First-principles data

- amorphous indium gallium zinc oxide with an atomic ratio of In:Ga:Zn = 1:3:2, Ga atom (neighbours O at 1.82, 1.84 and 1.86 Å; nearest metal Ga at 3.04 Å; 1.7 Å from the defect) at an O vacancy (charge +1; the missing O was bonded to 3 Ga; nearest metals Ga at 1.7 Å, Ga at 1.8 Å, Ga at 1.9 Å, Zn at 3.5 Å and Zn at 3.5 Å): DFT-r2SCAN (remark: a learned potential made the glass; this form is never the stable one in HSE06) integrated s spin density within the atom's PAW sphere 0.030 electrons, on-site p spin magnetisation within the PAW radius 0.045 electrons, spin-up minus spin-down d occupation in the atom's PAW sphere 0.014 electrons
- amorphous indium gallium zinc oxide with an atomic ratio of In:Ga:Zn = 3:2:1, In atom (neighbours O at 2.11, 2.14, 2.15, 2.16 and 2.18 Å; nearest metal Zn at 3.08 Å; 2.1 Å from the defect) at an O vacancy (charge +1; the missing O was bonded to 2 In and 1 Ga; nearest metals In at 1.8 Å, In at 2.1 Å, Ga at 2.3 Å, In at 3.0 Å and Ga at 3.4 Å): DFT-r2SCAN (remark: a learned potential made the glass; it may ionize in a larger cell; this form is never the stable one in HSE06) integrated s spin density within the atom's PAW sphere 0.008 electrons, on-site p spin magnetisation within the PAW radius 0.009 electrons, spin-up minus spin-down d occupation in the atom's PAW sphere 0.006 electrons
- amorphous InGaZnO4 of low density (4.75 g/cm³), In atom (neighbours O at 2.12, 2.15, 2.17, 2.20 and 2.23 Å; nearest metal Zn at 3.17 Å; 4.34 Å from the defect) at interstitial H (charge 0; as H on metal; nearest metals Zn at 1.7 Å, Ga at 2.0 Å, Zn at 3.3 Å, Zn at 3.7 Å and In at 3.7 Å): HSE06 on r2SCAN geometries (remark: a learned potential made the glass; the structure isn't a minimum in HSE06; this form is never the stable one in HSE06) integrated s spin density within the atom's PAW sphere -0.002 electrons, on-site p spin magnetisation within the PAW radius 0.000 electrons, spin-up minus spin-down d occupation in the atom's PAW sphere 0.000 electrons
- am-Ga2O3, Ga atom (neighbours O at 1.85, 1.87, 1.89, 1.97 and 2.12 Å; nearest metal Ga at 3.00 Å; 4.21 Å from the defect) at an O vacancy holding one H (charge 0; as H on metal; the missing O was bonded to 2 Ga; nearest metals Ga at 1.2 Å, Ga at 2.2 Å, Ga at 3.2 Å, Ga at 3.5 Å and Ga at 3.5 Å): HSE06 on r2SCAN geometries (remark: a learned potential made the glass; this form is never the stable one in HSE06) integrated s spin density within the atom's PAW sphere 0.001 electrons, on-site p spin magnetisation within the PAW radius 0.001 electrons, spin-up minus spin-down d occupation in the atom's PAW sphere 0.001 electrons
- amorphous indium gallium zinc oxide with an atomic ratio of In:Ga:Zn = 3:1:2, Ga atom (neighbours O at 1.81, 1.83, 1.86 and 1.94 Å; nearest metal In at 2.98 Å; 5.4 Å from the defect) at an O vacancy holding one H (charge 0; as H on metal; the missing O was bonded to 3 In; nearest metals In at 2.0 Å, In at 2.2 Å, In at 2.4 Å, Zn at 3.4 Å and Zn at 3.5 Å): DFT-r2SCAN (remark: a learned potential made the glass; it may ionize in a larger cell; this form is never the stable one in HSE06) integrated s spin density within the atom's PAW sphere 0.007 electrons, on-site p spin magnetisation within the PAW radius 0.004 electrons, spin-up minus spin-down d occupation in the atom's PAW sphere 0.001 electrons
- amorphous indium gallium zinc oxide with an atomic ratio of In:Ga:Zn = 1:2:1, O atom (neighbours Ga at 1.83 Å (which has 4 O), Ga at 1.91 Å (3 O), Ga at 1.92 Å (4 O); 2.87 Å from the defect) at an O vacancy (charge +1; the missing O was bonded to 2 Ga and 1 Zn; nearest metals Ga at 1.6 Å, Zn at 2.6 Å, Ga at 2.7 Å, Ga at 2.9 Å and Ga at 3.1 Å): LAK on r2SCAN geometries (remark: a learned potential made the glass; this form is never the stable one in HSE06) integrated s spin density within the atom's PAW sphere 0.009 electrons, on-site p spin magnetisation within the PAW radius 0.049 electrons
- amorphous In-Zn-O with In:Zn = 2:1, In atom (neighbours O at 2.12, 2.14, 2.16 and 2.20 Å; nearest metal Zn at 2.88 Å; 2.07 Å from the defect) with the most spin in its sphere at an O vacancy (charge +1; the missing O was bonded to 1 In and 2 Zn; nearest metals Zn at 1.8 Å, In at 2.1 Å, Zn at 2.5 Å, In at 3.5 Å and In at 3.5 Å): DFT-r2SCAN (remark: a learned potential made the glass; this form is never the stable one in HSE06) integrated s spin density within the atom's PAW sphere 0.076 electrons, on-site p spin magnetisation within the PAW radius 0.084 electrons, spin-up minus spin-down d occupation in the atom's PAW sphere 0.010 electrons
- amorphous In-Ga-O with In:Ga = 1:1, O atom (neighbours Ga at 1.80 Å (which has 5 O), Ga at 1.86 Å (4 O), In at 2.07 Å (4 O); 3.74 Å from the defect) at an O vacancy holding one H (charge 0; as H on metal; the missing O was bonded to 3 In; nearest metals In at 1.9 Å, In at 2.1 Å, Ga at 3.2 Å, In at 3.3 Å and In at 3.5 Å): LAK on r2SCAN geometries (remark: a learned potential made the glass; it may ionize in a larger cell; this form is never the stable one in HSE06) integrated s spin density within the atom's PAW sphere 0.006 electrons, on-site p spin magnetisation within the PAW radius 0.055 electrons